Simulation summary

r2SCAN+rVV10 gives RuCp2 adsorbed on hydroxylated monoclinic HfO2(-111), with 2.3 terminal OH and 2.3 bridging OH per nm² (coverage 0.76 per nm², intact) a deformation energy of the surface of 0.12 eV, a deformation energy of the adsorbate of 0.02 eV, an interaction energy of the deformed adsorbate and surface of -0.96 eV and a nonlocal dispersion term of the adsorption energy of -0.48 eV.

r2SCAN+rVV10 predicts that a gain peak (mostly the rock of CH3 bonded to N; the lower in wavenumber of 2 such) in the infrared difference spectrum (after less before, reacting groups only, field normal to the surface, 20 cm-1 line width) of the step O-H* + Hf(NMe2)4 → O-Hf(NMe2)3* + HNMe2 on Ge(100)-(2×1), with one OH and one H on each dimer, and every OH on the same side of the row (1.3 nm² cell) (remark: the product may have lower forms) has a harmonic wavenumber of 1079 cm-1.

DD-RSH-CAM predicts that Be incorporated on the C sublattice in beta-SiC has a distance from the Be atom to its nearest neighbour, C (charge +4) of 1.82 Å, a displacement of the Be atom from the lattice site (charge +4) of 1.90 Å, a distance from the Be atom to its nearest neighbour, C (charge +3) of 1.82 Å, a displacement of the Be atom from the lattice site (charge +3) of 1.90 Å, a distance from the Be atom to its nearest neighbour, C (charge +2) of 1.82 Å and a displacement of the Be atom from the lattice site (charge +2) of 1.88 Å.

HSE06 on r2SCAN geometries predicts that a Ga atom (neighbours O at 1.82, 1.83 and 1.85 Å; nearest metal Ga at 2.91 Å; 1.92 Å from the defect) with the most spin in its sphere at an O vacancy (charge +1; the missing O was bonded to 2 Ga and 1 Zn; nearest metals Ga at 1.6 Å, Ga at 1.9 Å, Zn at 2.1 Å, Zn at 3.8 Å and Ga at 3.8 Å) in amorphous oxide with a metal composition of In:Ga:Zn = 1:3:2 (remark: a learned potential made the glass; this form is never the stable one in HSE06) has a net s spin on the atom (in its PAW sphere) of 0.061 electrons, a net p spin on the atom (in its PAW sphere) of 0.089 electrons and a net d spin on the atom (in its PAW sphere) of 0.015 electrons.

r2SCAN+rVV10 gives a slab model of the tetragonal Hf0.5Zr0.5O2 (001) surface (P42/nmc, free-standing, 4 cation layers) (indices defined for lattice constants 3.6, 3.6, 5.2 Å, hafnium and zirconium occupying alternate planes, nothing adsorbed) (remark: not checked against measurements; it may have no barrier to the lower form; only metastable; the k-mesh can miss a band edge) an ionisation energy (mean of both faces) of 7.61 eV, an electron affinity (mean of both faces) of 3.51 eV and a theoretical band gap (counting any surface states) of 4.11 eV.

r2SCAN with half a core hole gives an O atom (neighbours Ga at 2.02 Å (which has 5 O), In at 2.17 Å (5 O), In at 2.19 Å (6 O), Ga at 2.27 Å (4 O); 2.37 Å from the defect) at an O vacancy (charge 0; the missing O was bonded to 3 In and 1 Ga; nearest metals Ga at 1.8 Å, In at 1.8 Å, In at 2.2 Å, In at 2.5 Å and Ga at 3.3 Å) in amorphous ternary oxide containing indium and gallium in a mole ratio of 1 to 1 (broadened by 1 eV, energy scale aligned to the experimental peak of ZnO) (remark: not checked against measurements; a learned potential made the glass) a peak cross-section of the O K-edge absorption (1st of 2 peaks) of 1.00 Mb and a peak cross-section of the O K-edge absorption (2nd of 2 peaks) of 0.82 Mb.

r2SCAN+rVV10 gives 3-hexyne adsorbed on amorphous SiO2 with 4.1 Si-CH3 per nm² (molecular adsorption, coverage 0.69 nm⁻²) (remark: one small patch, and a learned potential made the glass; at best metastable, as a reacted form is lower in r2SCAN+rVV10) a shortest nonbonded distance from adsorbate H to surface Si of 3.00 Å.

scalar-relativistic r2SCAN predicts that a two-atom system of uncharged Ti and Lu in free space (lowest electronic state found, relative to the separated-atom limit) (remark: not checked against measurements; r2SCAN's free Ti atom has a configuration that isn't the lowest in CCSD(T)) has an interaction energy (1.6 Å apart) of 6.924 eV, an interaction energy (1.8 Å apart) of 2.001 eV, an interaction energy (2 Å apart) of 0.018 eV and an interaction energy (2.2 Å apart) of -0.976 eV.

r2SCAN on HSE06 geometries predicts that a vacancy of Zr in ZrSiO4 [I41/amd] (charge -3, spin 1/2, about Cs symmetry, nucleus: Zr with 8 O at 2.10 to 2.31 Å, 4.22 Å from the atom with the most spin) (remark: this charge is never the stable one; the state is in doubt; the isotropic part is numerically unsure by about 3 MHz; the isotropic part lacks core polarization; in a test radical the isotropic part was over 25% off the all-electron value) has an isotropic ⁹¹Zr hyperfine coupling a of 0.81 MHz.

ωB97M-V//r2SCAN+rVV10 predicts that the reaction NH3(g) + H* → NH2* + H2(g) (exchange with a surface group; the molecule's H atom bonds to the surface group's H atom, and the rest of the molecule stays on the surface) at a surface Ga atom on GaN (10-10) surface, otherwise clean (A = 1.32 nm² per surface cell) (remark: not checked against measurements) has an activation barrier (from the adsorbed state) of 1.90 eV, a transition-state energy (relative to the separated reactants) of 0.20 eV and a reverse barrier (from the adsorbed products) of 0.55 eV.

PBEsol + Landauer transport predicts that B at the (10-13)[1-210] symmetric tilt grain boundary in hcp Ru (interstitial, 4.5 solute atoms per nm²) (remark: the same calculation in r2SCAN missed its lab check on pure metals' clean boundaries; may not be converged) has a specific resistance added to the clean boundary's of 0.047 fΩ m², a specific resistance of 0.367 fΩ m², a mean electron reflection probability of 39.1 % and a Landauer conductance per area of 1.064 ×10¹⁵ S/m².

rev-vdW-DF2 predicts that Pd2 cluster adsorbed on monolayer WSe2 (unreacted on the surface) (remark: the same calculation in r2SCAN+rVV10 missed its lab check) has an energy of the heaped or upright form less the flat-lying form of 1.76 eV.

HSE06-D3(BJ)//r2SCAN+rVV10 predicts that the reaction InCH3(g) → InCH3* (adsorption of a growth species) on clean GaAs(001)-c(4×4)β (1.28 nm² cell) (remark: not checked against measurements; a bond of the slab itself opens) has an adsorption energy (negative if bound) of -2.07 eV.

DD-PBE0 on HSE06 geometries predicts that N incorporated on the O sublattice in bixbyite In2O3 (charge +3, spin 1, about C1 symmetry, nucleus: In with 5 O at 2.06 to 2.37 Å and 1 N at 2.32 Å, 2.32 Å from the atom with the most spin) has a quadrupole coupling eQVzz/h of ¹¹⁵In of 481 MHz and a net spin on the atom (in its Voronoi cell) of 0.013 electrons.

scalar-relativistic LDA gives a two-atom system of uncharged Zn and Sb in free space (head-on approach along the lowest potential curve found, at the stated c.m. energy) (remark: not checked against measurements) a distance of closest approach (at 1 eV) of 1.970 Å, a distance of closest approach (at 3 eV) of 1.830 Å, a distance of closest approach (at 10 eV) of 1.608 Å, a distance of closest approach (at 30 eV) of 1.369 Å, a distance of closest approach (at 100 eV) of 1.105 Å and a distance of closest approach (at 300 eV) of 0.878 Å.

r2SCAN on r2SCAN+rVV10 geometries gives a Cl atom (bonded to Mo; Cl-Mo 2.23 Å; one of 2 alike) of intact adsorbed MoCl5 on O(2×1)/Mo(110) with threefold-hollow adsorption at θ_O = 0.5 (adsorption density 0.89 nm⁻²) (remark: partly dissociated, with a bond stretched by over 18%; at best metastable, as a reacted form is lower) a Bader charge of Cl (ground state) of -0.42 e, a Bader charge of Cl (with the core hole, counting its charge) of 0.06 e and an adsorbate's gain of Bader electrons with the core hole (which overstates the charge transfer) of 0.88.